Formula & System & Method & Remark & Minimum Cl–Li interatomic distance in charge state -1 [Å] \\
\hline
ferroelectric lithium niobate & Cl in an interstitial position & HSE06 & this charge state isn't settled & 2.13 \\